First-principles data

1. alpha-VSO5 (space group No. 85), in the ferromagnetic phase: r²SCAN+rVV10 maximum site-projected spin moment 1.051 Bohr magnetons
2. TiTa2 (space group No. 227), using the HfTa2 cell parameters: DFT-PBEsol (remark: without LO-TO splitting) top zone-centre optical mode 238 cm⁻¹